First-principles data

formula, space group, case, functional, average of the two in-plane principal stresses (tension taken as positive) [GPa]
W2RhCo5, No. 38, +1% equibiaxial strain in (100), PET-OMat-S (machine-learned potential), 5.064
HfSiC2, R3m, +1.5% biaxial strain in the (0001) plane, DFT (PBEsol), 4.890
Hf2ZrTiO8, No. 111, "under biaxial strain of +2.4% in the (001) plane, other dimensions fixed", r2SCAN meta-GGA, 12.28
2H-WTe2, -, "under biaxial strain of +2.4% in the (0001) plane, other dimensions fixed", rev-vdW-DF2, 3.474